r2SCAN+rVV10//rev-vdW-DF2 predicts that AlH3(N(CH3)3) adsorbed on Ru(0001) precovered with 13.8 Al per nm² (1.02 nm² cell) (remark: the same calculation in rev-vdW-DF2 missed its lab check on clean surfaces; an adsorbed state may be short-lived; it may split as it lands) has a ΔE_ads relative to the clean surface (positive = weaker adsorption) of 3.52 eV.
RPBE//rev-vdW-DF2 predicts that CHOH adsorbed on Mo(110) in the presence of 1.7 preadsorbed ethylbenzene molecules per nm² (1.75 nm² cell, PhEt: ethylbenzene) (remark: the same calculation in rev-vdW-DF2 missed its lab check on clean surfaces; an adsorbed state may be short-lived; the search may have missed a lower arrangement of the layer; the clean surface's cell may differ in width) has a ΔE_ads relative to the clean surface (positive = weaker adsorption) of 0.20 eV.